First-principles data

[HSE06] zinc-blende gallium arsenide (F-43m), boron-magnesium pair (BGa–MgGa) (remark: shallow levels aren't counted): only stable charge = -1 e
[r2SCAN with HSE06 band edges] tin(IV) sulfite (P21/c), oxygen-site chlorine (ClO), Wyckoff position 4e at (0.09, 0.08, 0.75): transition level above valence band (+1/0) = 2.12 eV, transition level below conduction band (+1/0) = 2.26 eV, transition level above valence band (0/-1) = 3.56 eV, transition level below conduction band (0/-1) = 0.82 eV
[r2SCAN with HSE06 band edges] Bi2Te2O5(TeO3)2 (P21/c), missing bismuth atom (VBi), at (0.14, 0.12, 0.08), Wyckoff 4e, for the growth condition that minimizes the defect's E_f: formation energy with Fermi level at valence band top (charge -3) = 7.62 eV
[r2SCAN with HSE06 band edges] Mg2SnGeN4 (Pmn21), hydrogen at an interstitial site (H(i)): transition level above valence band (+1/0) = 2.70 eV, transition level below conduction band (+1/0) = 0.03 eV
[r²SCAN] LaCu0.625Ga0.375O3 (R-3c), random solid solution: mean nearest neighbour distances (Cu–O) = 1.97 Å, mean nearest neighbour distances (Ga–O) = 1.97 Å
[r²SCAN] SRO (Pnma), (001) face, top layer 2 O, then O: moment within spheres of topmost atoms (Ru) = 1.04 μB
[HSE06] PtP2O6 (Pmna), (010) surface, ending in half a plane of Pt over 2 O, from the bulk band edges: electron affinity = 4.12 eV
[r2SCAN with HSE06 band edges] ZnWN2 (P63/mmc), N on W's site, in equilibrium with the phases into which the crystal would decompose: formation energy with Fermi level in mid gap = 7.03 eV
[r2SCAN+rVV10] CaMg2Sb2 (P-3m1), (10-11) face, top layer Mg, then Sb, from the bulk band edges: ionization potential = 3.84 eV
[r2SCAN+rVV10] BaAs2F8 (C2/m): exfoliation energy = 23.7 meV/Å², exfoliation energy = 51 meV/atom, exfoliation energy without relaxing the layer = 28.5 meV/Å², layer ionisation energy = 7.71 eV
[r2SCAN+rVV10 with HSE06 band edges] BaB2Se4 (Cccm), native selenium interstitial (Se(i)): transition level above valence band (+2/0) = 0.60 eV, transition level below conduction band (+2/0) = 1.94 eV, transition level above valence band (0/-1) = 2.28 eV, transition level below conduction band (0/-1) = 0.26 eV
[HSE06] chalcopyrite magnesium germanium arsenide, (110) face, top layer As, then MgGe, from the bulk band edges: electron affinity = 3.87 eV
[r²SCAN] EuAuIn4 (Cmcm), (010) face, top layer a half layer of In, then In: tensile surface stress averaged over directions = 0.8 N/m
[r2SCAN+rVV10] BiSbO3 (Pnnm): energy above hull = 89 meV/atom, cohesive energy = 4.12 eV/atom, density = 7.19 g/cm³, formation energy with spin-orbit coupling = -1.259 eV/atom
[HSE06] Sb4Se3S3 (Pmc21), missing selenium atom (VSe), on the 2a site, fractional coordinates 0, 0.05, 0.69 (remark: further charges may be stable): transition level above valence band (+2/0) = 1.09 eV, transition level below conduction band (+2/0) = 0.40 eV
[r2SCAN with HSE06 band edges] Ca2PdO4 (Pbam), native palladium interstitial (Pd(i)): transition level above valence band (+2/+1) = 0.70 eV, transition level below conduction band (+2/+1) = 1.74 eV, transition level above valence band (+1/0) = 1.47 eV, transition level below conduction band (+1/0) = 0.97 eV
[HSE06] Cu(O2)F3 (P2/m), (001) face, top layer O, then O, from the bulk band edges: electron affinity = 7.39 eV
[HSE06] Ag3InAl2Se6 (I-4), (103) face, top layer 3 Ag, then 2 Se, from the bulk band edges: electron affinity = 4.25 eV
[r2SCAN with HSE06 band edges] bismuth oxide (P21/c), oxygen-site nitrogen (NO), Wyckoff position 4e at (0.22, 0.05, 0.34) (remark: further charges may be stable): unpaired electrons (charge +3) = 2, unpaired electrons (charge -1) = 0.00
[r2SCAN+rVV10] SrCoGe (P4/nmm): net moment = 0.00 μB per atom
[r2SCAN with HSE06 band edges] PrHo3S6 (P21/m), praseodymium-on-holmium antisite defect (PrHo), at (0.68, 0.25, 0.0), Wyckoff 2e, for the growth condition that minimizes the defect's E_f: formation energy with Fermi level in mid gap = -0.02 eV
[HSE06] Ge(TeO3)2 (P21/c), (001) face, top layer a half layer of O, then a half layer of Ge, a half layer of O and O, from the bulk band edges: electron affinity = 3.17 eV
[HSE06] clinoenstatite (MgSiO3) (P21/c), Al on Si's site, site 4e at 0.05 0.16 0.82: emission width at 300 K (electron capture at charge 0) = 0.83 eV
[r2SCAN+rVV10 with HSE06 band edges] BiIn2GaS6 (P21/m), sulfur-site nitrogen (NS), at (0.46, 0.25, 0.73), Wyckoff 2e, for the growth condition that minimizes the defect's E_f (remark: further charges may be stable): formation energy with Fermi level at valence band top (charge +3) = 1.82 eV, formation energy with Fermi level at valence band top (charge +1) = 2.90 eV, formation energy with Fermi level at valence band top (charge -1) = 3.81 eV